Calculated properties

With DFT-PBEsol, we obtain for hafnium replacing tungsten in WMoN2 in P-3m1, trigonal (1 out of 9) a density of states N(E) averaged over approximately EF ± 0.4 eV of 0.430 states/eV per atom.
Calculations on the Fe3Co2Ni (11-20) surface in P-3m1, trigonal (film thickness 4.0 Å) with DFT-PBE yield a work function Φ of 4.8 eV.
Calculations on zirconium replacing yttrium in YAl2 in Fd-3m, cubic (1 out of 8) with rev-vdW-DF2 yield a density of states N(E) averaged over approximately EF ± 0.4 eV of 0.484 states/eV per atom.
Calculations on a neutral vacant sulfur site (site 3 of 3) in Sn2S3Te in P3m1, trigonal (supercell size: 24 atoms) with PBE+D3(BJ) yield an average outward displacement of the defect's nearest neighbors of -0.329 angstrom and a greatest distance moved by any host atom of 1.298 angstrom.
Calculations on Ta4Nb2O15 in Cm, monoclinic with DFT-PBEsol yield an E_form of -2.8 eV atom⁻¹.
With PET-MAD-S 1.6+D3(BJ) (machine-learned potential), we obtain for the (100) surface of tetragonal LaVO4 in I41/amd (11.3 Å film) a surface energy γ of 0.7 J/m².
Calculations on Ti3Ge2Si4 in C222, orthorhombic with rSCAN (remark: doubtful: it includes the strain energy of another functional's geometry) yield an E_form of -0.5 eV atom⁻¹.
With DFT-HSE06, we obtain for the Zn2AsBr (11-20) surface in R3m, rhombohedral (film thickness 10.1 Å) a calculated minimum direct band gap of 1.679 eV.